DFT results

silicon-I, Te–Sn complex (Te_Si–Sn_Si), charge +2, atom: Te with 3 Si at 2.60 Å and 1 Sn at 2.83 Å, part of the defect | PBEsol ΔSCF on r2SCAN geometries (remark: such values missed their lab check, which had only other elements; one k-point can split like atoms by about 0.3 eV) | core-level Te 3d binding-energy shift (relative to Te on Si's site at charge +2): -0.18 eV